DFT results

Calculations on ZnWN2(10-15) surface (space group P63mc, No. 186) with r²SCAN yield a surface energy of 2.30 J/m2. With r²SCAN, we obtain for RbPO3(110) surface (space group Immm, No. 71) a surface energy of 0.09 J/m2. With r²SCAN, we obtain for MgIn2Sn2Sb2(01-15) surface (space group R-3m, No. 166) a surface energy of 0.45 J/m2. With r²SCAN, we obtain for the (010) surface of CeMgScN3 (space group Imm2) a surface energy of 1.16 J/m2. With r²SCAN, we obtain for gamma′-Fe3PtN(211) surface a surface energy of 1.98 J/m2. Calculations on Sc2Au4ZnAl(10-11) surface (space group P-3m1, No. 164) with r²SCAN yield a surface energy of 1.44 J/m2. With r2SCAN+rVV10, we obtain for Cd2PbAs2(01-12) surface (space group P-3m1, No. 164) a surface energy of 0.61 J/m2. Calculations on Mg3Te2Se(33-1) surface (space group Cc, No. 9) with r2SCAN+rVV10 yield a surface energy of 0.51 J/m2. With GGA-PBEsol, we obtain for the (110) surface of Ti2VGa (space group Cmcm) a surface energy of 2.01 J/m2. Calculations on PtGaAl(0001) surface (space group R-3m, No. 166) with r²SCAN yield a surface energy of 0.94 J/m2. With r²SCAN, we obtain for the (010) surface of Mn3FeTiN4 (space group Cmm2) a surface energy of 0.97 J/m2. Calculations on CaLa3NiPd11(120) surface (space group Fmm2, No. 42) (spin-restricted) with r²SCAN yield a surface energy of 1.14 J/m2. Calculations on Ti2Si(112) surface (space group I4/mcm, No. 140) with r²SCAN yield a surface energy of 2.36 J/m2. With r2SCAN+D4, we obtain for Li2AuBi(100) surface (space group Pnma, No. 62) a surface energy of 0.51 J/m2. Calculations on the (11-24) surface of Fr2Te (space group P63/mmc) with r2SCAN+rVV10 yield a surface energy of 0.26 J/m2. Calculations on the (331) surface of Ca2CrH6 (space group Fm-3m) with r²SCAN yield a surface energy of 0.68 J/m2.